fluorinated α-Al2O3(0001), with 5.1 terminal F and 5.1 bridging F per nm², surface F atom (bonded to 3 Al; 2.3 Å below the surface's top heavy atom; one of 7 alike) by r2SCAN+rVV10 => smallest bonded F–Al distance 1.87 Å, largest bonded F–Al distance 2.09 Å